Crystal; System; Method; Remark; Result
hydrogen-free a-SiOC containing 9 at.% carbon (Si42C10O64 cell); reaction Si-O + HBr → Si-Br + H-O of one molecule with one Si-O bond, attack on Si bonded to 3 O and 1 C, cleaving one typical 1.66 Å bond to O that bridges 2 Si at 129°; rev-vdW-DF2 on r2SCAN+rVV10 geometries; "not checked against measurements; the glass is a bond-switching model"; energy of the pre-reaction complex relative to the gas-phase molecule and the bare glass -0.37 eV
In-Ga-O in the amorphous phase (In:Ga at. ratio 1:2); "O atom (bonded to 3 In and 1 Ga; 3.77 Å from the defect) at interstitial H (charge +1; as a hydroxyl; nearest metals Ga at 2.5 Å, Ga at 2.6 Å, Ga at 2.8 Å, Ga at 2.9 Å and In at 3.1 Å)"; LAK on r2SCAN geometries; "such values missed their lab check; a learned potential made the glass; includes a lasting rearrangement of the glass"; ¹⁷O QCC (C_Q) -1.23 MHz